DFT results

transition-state theory on rev-vdW-DF2//r2SCAN+rVV10 (no better than guessing on published processes) predicts that the initial uptake of bis(ethylcyclopentadienyl)ruthenium after the inhibitor butanal (100 Pa; a layer with a one-molecule gap in each cell wherever it stays) on bare Ru(0001) versus amorphous TiO2 with 4.1 OH per nm² (precursor at 10 Pa) (remark: this method missed its lab check on sticking probabilities; first steps on ideal surfaces, not a film's selectivity; one patch of a glass that a learned potential made; this approach missed its lab check on selectivity; uptake on Ru(0001) may be too high; uptake on TiO2 is rough) has a log10 of the Ru(0001)/TiO₂ uptake rate ratio at 150 °C of 14.1, a log10 of the Ru(0001)/TiO₂ uptake rate ratio at 250 °C of 11.1 and a log10 of the Ru(0001)/TiO₂ uptake rate ratio at 350 °C of 9.0.